Simulation summary

formula; symmetry; case; method; MFA antiferromagnetic ordering temperature T_N by total-energy mapping with the HSE06 hybrid functional [K]; θCW (HSE06, fit to magnetic configurations) [K]; magnon band width W_mag (HSE06 fit to spin configurations) [meV]; magnon velocity from HSE06 energy mapping [km/s]
MgVO3; Cmcm, No. 63; transition: Néel; HSE06 fit to orders; 11; 6; 11; 1.0
Cs2NiO2; I4/mmm, No. 139; transition: Néel; HSE06 fit to orders; 6; -13; 3; 1.7